DFT results

compound & space group & case & functional & energy of formation [eV/atom] & expt. \\
\hline
hexagonal Zr$_2$Hf & P$\bar{6}$m2, #187 & nonmagnetic calculation & r2SCAN & 0.04 & - \\
CuAlTe2 & I-42d & - & HSE06+D3 & -0.41 & - \\
orthorhombic Ir$_2$MoSc$_3$Si$_3$ & Amm2, #38 & - & r2SCAN & -0.96 & - \\
tetragonal Ir$_2$Rh$_4$AsP$_2$ & I4mm, #107 & - & PBEsol & -0.55 & - \\
fluorite-type ScH$_2$ & Fm$\bar{3}$m, #225 & - & r2SCAN & -0.75 & formation enthalpy = -200 kJ/mol \\
rhombohedral Nb$_2$CuLiS$_4$ & R$\bar{3}$m, #166 & - & r2SCAN & -1.17 & - \\
Ni2Ir3Pt2Be2 & I4/mmm & - & PBE & -0.25 & - \\
orthorhombic NaCl·H$_2$O & Pmma, #51 & - & r2SCAN+rVV10 & -1.49 & - \\
tetragonal Ir$_3$Ho$_3$Ba & P4/nmm, #129 & - & r2SCAN & -0.78 & - \\
monoclinic V$_2$HgO$_6$ & C2/m, #12 & - & r2SCAN+rVV10 & -2.10 & - \\
monoclinic PbHF$_3$ & P2$_1$/m, #11 & - & r2SCAN+rVV10 & -2.22 & - \\
hexagonal Re$_2$C & P6$_3$/mmc, #194 & - & r2SCAN & -0.09 & - \\
cubic CuPt$_3$B & Pm$\bar{3}$m, #221 & - & r2SCAN & -0.06 & - \\
BaIr2P2 & I4/mmm & - & r2SCAN & -0.98 & - \\
trigonal Be$_2$KF$_5$ & P321, #150 & - & r2SCAN & -3.43 & - \\
orthorhombic SnZnAs$_2$P$_{12}$ & Pnma, #62 & - & PBEsol & -0.06 & - \\
CuBS2 & I-42d & - & r2SCAN+rVV10 & -0.47 & - \\
cubic RuSc$_2$Li & Fm$\bar{3}$m, #225 & - & r2SCAN+rVV10 & -0.33 & - \\
cubic AlReHf$_2$ & Fm$\bar{3}$m, #225 & - & r2SCAN+rVV10 & -0.40 & - \\
triclinic B$_4$O$_5$S & P1, #1 & - & r2SCAN+rVV10 & -2.19 & - \\
orthorhombic VSmB$_4$ & Pbam, #55 & - & r2SCAN & -0.70 & - \\
KTh2N3 & P-3m1 & - & r2SCAN+rVV10 & -1.50 & - \\
rhombohedral La$_3$SbS$_3$ & R3c, #161 & - & r2SCAN+rVV10 & -2.21 & - \\
tetragonal WAg$_2$Se$_4$ & I$\bar{4}$2m, #121 & - & vdW-DF-cx & -0.13 & - \\
monoclinic InLiTe$_2$O$_8$ & C2/c, #15 & - & r2SCAN & -1.39 & - \\
cubic HgPd$_3$H & Pm$\bar{3}$m, #221 & - & r2SCAN+rVV10 & -0.22 & - \\
rhombohedral Ba$_2$Li$_2$P & R$\bar{3}$m, #166 & - & r2SCAN & -0.57 & - \\
cubic ReSc$_3$ & Fm$\bar{3}$m, #225 & - & PBE & 0.06 & - \\
tetragonal NiCoMgSi$_2$ & P4/nmm, #129 & - & PBEsol & -0.46 & - \\
CsCl-type AlRu & - & - & r2SCAN & -0.72 & formation enthalpy = -120 kJ/mol \\
Sc2HfTe5 & C2/m & - & r2SCAN+rVV10 & -1.23 & - \\
orthorhombic MgCa$_2$Sb$_2$ & Pnma, #62 & - & r2SCAN & -1.07 & - \\